1. Ba8Pt3Bi3 (R3): r²SCAN+rVV10 density 7.41 g/cm³, energy above competing phases 94 meV/atom, cohesive energy 4.06 eV/atom, states at Fermi level 0.62 per eV per atom
2. pyrochlore Ca2Ru2O7: r²SCAN+rVV10 density 4.98 g/cm³, energy above competing phases 8 meV/atom, cohesive energy 5.45 eV/atom
3. Ti4Si2C3 (P-3m1): r2SCAN calculated band gap 0.00 eV
4. Lu2Mg3Pb3 (P6_3/mcm): r2SCAN net magnetic moment 0.00 μB/atom
5. (110) BiAl2S4 surface (P4/nnc): r2SCAN surface energy 0.35 J/m2
6. CsScO2 (P6_3/mmc): r²SCAN+rVV10 density 5.47 g/cm³, energy above competing phases 77 meV/atom, cohesive energy 5.56 eV/atom
7. Mn4Ir5Pd3 (P4mm): r2SCAN net magnetic moment 0.00 μB/atom
8. SrYGa2As3 (P3m1): r2SCAN net magnetic moment 0.00 μB/atom
9. NiCu2In6 (P-3m1), slab: large: r2SCAN (remark: +0.49 eV on another face) adsorption energy of COOH less that of HCOO by r2SCAN 0.92 eV
10. Ca2Cu2Sn3 (Cmcm): r²SCAN+rVV10 formation energy -0.43 eV/atom
11. LaRuH5 (Immm): r2SCAN volume 10.3 Å³/atom
12. Fe3Ga2Al (Imma): r2SCAN density 7.17 g/cm³, energy above competing phases 56 meV/atom, cohesive energy 3.99 eV/atom, states at Fermi level 0.37 per eV per atom
13. BaSrSF2 (Amm2): r2SCAN density 4.24 g/cm³, energy above competing phases 69 meV/atom, cohesive energy 5.14 eV/atom
14. hafnium titanate (HfTiO4) (P2/c): r²SCAN+U density 7.23 g/cm³, energy above competing phases 17 meV/atom; vs measured: HfTiO4 (Pbcn): density 7.21 g/cm³
15. (40-1) Mg3Os2O8 surface (C2/m): r2SCAN surface energy 1.14 J/m2
16. ZnBeS2 (P4_12_12): HSE06 calculated band gap 4.60 eV
17. (121) Fe9Ga surface (P4/m): r2SCAN surface energy 2.32 J/m2
18. Sm4Re3Al5 (C222_1): PBEsol density 9.18 g/cm³, energy above competing phases 34 meV/atom, states at Fermi level 0.62 per eV per atom
19. ZrNb6Al5 (P6/mmm): r2SCAN formation energy -0.23 eV/atom
20. HgCd35Te28Se8 (P-4m2): HSE06 calculated least direct gap 1.04 eV
21. Zr2NiSi4SbTe (P4/nmm): r2SCAN density 5.93 g/cm³, cohesive energy 5.03 eV/atom, states at Fermi level 0.194 per eV per atom
22. Al3O3N (R-3m): r2SCAN volume 9.1 Å³/atom
23. HgZnSi2As4 (I-4): r2SCAN bulk modulus 73 GPa
24. Y2MgBe2Si2O10 (P2_1): HSE06 calculated least direct gap 6.38 eV